Compound  System  Method  Remark  Barrier to permeation (highest point of the easiest path through the glass, relative to the free gas) [eV]  Barrier to diffusion (highest point of the easiest path through the glass, relative to the lowest site) [eV]
normal-density amorphous SiO2 generated by bond switching  one H2O molecule, bottleneck of one cell, ring = 7 Si + 7 O, d(bottleneck center–nearest atom) = 2.33 Å in the unperturbed host, guest–host d_min = 1.80 Å for H···O  rev-vdW-DF2 on r2SCAN+rVV10 geometries  not checked against measurements; the glass is a bond-switching model  0.37  0.87
porous organosilica glass (SiCOH) with Me/Si = 2/3 (simulation cell: Si27C18O45H54)  one N2 molecule, at the limiting aperture of a single model cell, centered 2.56 Å from the closest atom of the undeformed glass, with a nearest contact of 2.81 Å from diffusant N to network H  rev-vdW-DF2 on r2SCAN+rVV10 geometries  not checked against measurements; the glass is a bond-switching model; a lower path may be missing; the top is approximate, as no saddle converged  -0.11  0.13